Calculated properties

Q: What does r2SCAN meta-GGA give for MgVO3 (space group Cmcm, orthorhombic)?
A: The highest spin moment of any atom is 1.025 μB and the median optical transition energy is 7.364 eV.